[LDA] ordered Pd2AgAl0.5Ga0.5 in Pmmm, orthorhombic, SL with (m, n) = (1, 1): density of electronic states g(E) within roughly 0.4 eV on either side of the Fermi level = 0.297 states/eV per atom